r2SCAN+rVV10 predicts that amorphous B0.901N0.099:H (29 at.% H, 2.025 g/cm3) (remark: a learned potential made the glass) has a system pressure of 8.1 GPa.